Computed values

We ran r2SCAN on the Nb-Ir compound Nb4Ir (I4/m, no. 87) and found that its density of states within about 0.2 eV of the Fermi level is 0.595 states/eV per atom. We ran WC on tin silicide (SnSi3) (Cmcm, no. 63) ((100) in-plane biaxial strain of -2.25%) and found that its density of states within about 0.2 eV of the Fermi level is 0.210 states/eV per atom. We ran LDA (VWN) on the Nb-Ru-Rh-Pt compound NbRuRhPt (Pmmm, no. 47) (keeping the MoRuRhPt lattice) and found that its density of states within about 0.2 eV of the Fermi level is 0.526 states/eV per atom and its mean Fermi velocity is 5.349 10⁵ m/s. When NaLiHgF6 (P312) is calculated with HSEsol, the density of states within about 0.2 eV of the Fermi level is 0.969 states/eV per atom. When the Ti-Al compound Ti2Al (Cmcm, no. 63) is calculated with PBEsol, the density of states within about 0.2 eV of the Fermi level is 0.985 states/eV per atom, the Drude plasma energy (mean over directions) is 2.991 eV and the resistivity times mean free path, ρλ (mean over directions) is 13.69 10⁻¹⁶ Ω m². When CaZnBi (I4/mmm) is calculated with LDA (VWN), the density of states within about 0.2 eV of the Fermi level is 0.309 states/eV per atom. We ran HSEsol on Sc2PSe (P4/mmm, no. 123) (keeping the Sc2AsSe lattice) and found that its density of states within about 0.2 eV of the Fermi level is 0.311 states/eV per atom and its mean Fermi velocity is 7.631 10⁵ m/s. We ran r2SCAN on the V-Cu compound V5Cu (Cmmm, no. 65) and found that its density of states within about 0.2 eV of the Fermi level is 1.110 states/eV per atom, its Drude plasma energy (mean over directions) is 4.565 eV and its resistivity times mean free path, ρλ (mean over directions) is 7.801 10⁻¹⁶ Ω m². We ran PBEsol on La2ZnSi (Fm-3m) (on the lattice of La2AgSi) and found that its density of states within about 0.2 eV of the Fermi level is 0.689 states/eV per atom, its mean Fermi velocity is 3.635 10⁵ m/s, its Drude plasma energy (mean over directions) is 3.707 eV and its resistivity times mean free path, ρλ (mean over directions) is 18.79 10⁻¹⁶ Ω m². When ZrAuZn2 (Fm-3m) is calculated with vdW-DF-cx, the density of states within about 0.2 eV of the Fermi level is 0.500 states/eV per atom and the mean Fermi velocity is 4.448 10⁵ m/s. When HfV2Mo3 (Cmmm) is calculated with HSE06, the density of states within about 0.2 eV of the Fermi level is 0.836 states/eV per atom. We ran LDA (VWN) on molybdenum iridium silicide (Mo2IrSi3) (P4/mmm, no. 123) ((110) in-plane biaxial strain of +3%) and found that its density of states within about 0.2 eV of the Fermi level is 0.670 states/eV per atom. When the Sr-Au-In compound SrAu4In (F-43m, no. 216) is calculated with r2SCAN-L, the density of states within about 0.2 eV of the Fermi level is 0.574 states/eV per atom. We ran r2SCAN on the Ta-Ru-Co-Al compound TaRuCoAl (P4mm, no. 99) and found that its density of states within about 0.2 eV of the Fermi level is 0.503 states/eV per atom, its mean Fermi velocity is 3.151 10⁵ m/s, its Drude plasma energy (mean over directions) is 3.590 eV, its Drude plasma energy (in the basal plane) is 4.216 eV, its resistivity times mean free path, ρλ (mean over directions) is 15.08 10⁻¹⁶ Ω m² and its resistivity times mean free path, ρλ (in the basal plane) is 10.93 10⁻¹⁶ Ω m². We ran PBEsol on Nb2TaCN2 (Amm2, no. 38) and found that its density of states within about 0.2 eV of the Fermi level is 0.439 states/eV per atom, its shear modulus (Hill average) is 206.1 GPa, its Young's modulus (Hill average) is 511.0 GPa, its Drude plasma energy (mean over directions) is 3.661 eV, its resistivity times mean free path, ρλ (mean over directions) is 13.84 10⁻¹⁶ Ω m² and its Poisson's ratio (Hill average) is 0.240. We ran LDA on Sc4SbTe4 (C2/m, no. 12) (-3% uniaxial deformation along [001]) and found that its density of states within about 0.2 eV of the Fermi level is 0.360 states/eV per atom, its energy relative to the unstrained cell is 5.087 meV/atom and its uniaxial stress, positive in tension is -2.132 GPa. When tantalum niobium carbide (TaNb3C4) (Pm-3m, no. 221) is calculated with WC, the density of states within about 0.2 eV of the Fermi level is 0.358 states/eV per atom. We ran r2SCAN+rVV10 on SnHfS3Te (P3m1, no. 156) and found that its density of states within about 0.2 eV of the Fermi level is 0.216 states/eV per atom. When AlBNAs (Pmm2, no. 25) is calculated with r2SCAN, the density of states within about 0.2 eV of the Fermi level is 0.189 states/eV per atom and the mean Fermi velocity is 8.432 10⁵ m/s. When Y3IrNi2 (P4/mmm) is calculated with PBEsol (remark: doubtful), the density of states within about 0.2 eV of the Fermi level is 0.578 states/eV per atom. When the Ag-Co-Zn-Ga compound AgCoZnGa (F-43m, no. 216) (keeping the IrCoZnGa lattice) is calculated with MS-PBEl, the density of states within about 0.2 eV of the Fermi level is 0.216 states/eV per atom, the mean Fermi velocity is 9.580 10⁵ m/s, the spin polarisation near the Fermi level is 9.38 % and the largest spin moment on one atom is 1.421 μB. We ran r2SCAN+D3(BJ) on ZrVS3Se (Cm, no. 8) and found that its density of states within about 0.2 eV of the Fermi level is 0.321 states/eV per atom, its spin polarisation near the Fermi level is 85.52 % and its largest spin moment on one atom is 1.228 μB. We ran rSCAN on NiAs-type BeTe and found that its density of states within about 0.2 eV of the Fermi level is 0.143 states/eV per atom and its energy relative to the zinc blende structure is 567.2 meV/atom. When TaW2Ga (P4/mmm) is calculated with r2SCAN+rVV10, the density of states within about 0.2 eV of the Fermi level is 0.628 states/eV per atom and the mean Fermi velocity is 3.638 10⁵ m/s. When the Hf-Mn-Fe-Ru compound Hf2MnFeRu4 (I4/mmm, no. 139) (keeping the Ta2MnFeRu4 lattice) is calculated with r2SCAN, the density of states within about 0.2 eV of the Fermi level is 0.526 states/eV per atom, the spin polarisation near the Fermi level is 63.92 % and the largest spin moment on one atom is 3.660 μB. We ran HSE12s on the La-Li-Zn-Al compound LaLiZn2Al (Imm2, no. 44) (keeping the LaPdZn2Al lattice) and found that its density of states within about 0.2 eV of the Fermi level is 0.746 states/eV per atom. We ran HSE06 on the Ti-Ir-Co-Al compound TiIrCoAl (F-43m, no. 216) (at 4 gigapascals) and found that its density of states within about 0.2 eV of the Fermi level is 0.202 states/eV per atom, its spin polarisation near the Fermi level is 100 % and its largest spin moment on one atom is 1.578 μB. We ran PBEsol on the Mo-Ag compound Mo4Ag (I4/m, no. 87) (remark: doubtful: the average over energy may be far from the value at the Fermi level itself, and can even change the other way) and found that its density of states within about 0.2 eV of the Fermi level is 0.920 states/eV per atom. When the Ca-Sc-Zn compound CaScZn4 (Pmmm, no. 47) is calculated with TM, the density of states within about 0.2 eV of the Fermi level is 0.545 states/eV per atom. We ran LDA+SOC on magnesium platinum phosphide (MgPt5P) (P4/mmm, no. 123) and found that its density of states within about 0.2 eV of the Fermi level is 0.448 states/eV per atom. We ran LDA on GaIn2SbTe6 (Pm) and found that its density of states within about 0.2 eV of the Fermi level is 0.337 states/eV per atom. When BaCoNiSb2 (I-4m2) is calculated with LDA, the density of states within about 0.2 eV of the Fermi level is 1.062 states/eV per atom, the spin polarisation near the Fermi level is -24.02 % and the largest spin moment on one atom is 0.548 μB.